PBEsol run on NiAs-type ZrTe finished: N(E) within ~0.2 eV of EF = 0.372 states/eV per atom
AM05 run on (010) C54 TiSi2 surface, 4.1 Å thick film finished: E_vac − EF = 4.22 eV; vs experiment: TiSi2 (Fddd): work function = 3.95 eV
PBEsol run on (11-20) Mg2ZnS3 surface (space group P-3m1), 3.6 Å thick film finished: γ_surf = 0.62 J/m^2
PBE run on BaSrSbVO6 (space group Pm) finished: volume per atom = 17.5 Å^3/atom